{"compound": "Ti at the Σ13 symmetric tilt grain boundary of fcc Cu with boundary plane (431) and tilt axis [1̄11]", "system": "most favorable segregation site, 1 solute per 0.98 nm²", "method": "r2SCAN", "shortest Ti-Cu distance from the solute [Å]": 2.55, "Bader charge of solute Ti [e]": 1.43, "Hirshfeld magnetic moment of the Ti solute [Bohr magnetons]": 0.00, "titanium solute atomic volume from Voronoi analysis [Å³]": 14.3}
{"compound": "Ti segregant at the Ta-terminated Cu(111)/WC-type TaN(0001) coincidence interface", "system": "solute at its lowest-energy site, one per 0.66 nm², with TaN strained -0.6% and -0.6% to fit a 4:3 surface-cell match at 30° rotation", "method": "r2SCAN", "remark": "an idealized interface, with no sites tried inside the TaN", "shortest Ti-Cu distance from the solute [Å]": 2.44, "shortest Ti-Ta distance from the solute [Å]": 2.59, "Bader charge of solute Ti [e]": 1.24, "Hirshfeld magnetic moment of the Ti solute [Bohr magnetons]": 0.45, "titanium solute atomic volume from Voronoi analysis [Å³]": 13.3}